Crystal & Case & Functional & Average in-plane Young's modulus of the sheet [N/m] \\
\hline
O2Pt & two-dimensional crystal & PBE & 132.1 \\
CdI2 & two-dimensional crystal & PET-OMat-S+D3(BJ) (machine-learned potential) & 23.51 \\
HfZr2Se6 & sheet & CHGNet 0.3.0 (machine-learned potential) & 25.50 \\
Sb2Se3 & sheet & PW91 & 65.65 \\
Bi2Te3 & two-dimensional crystal & PBE & 49.77 \\
GeSnTe2 & two-dimensional crystal & PBEsol & 41.06 \\
BiSbTe3 & sheet & PET-OMAD-S (machine-learned potential) & 39.74 \\
GaSe & two-dimensional crystal & PBE & 65.77 \\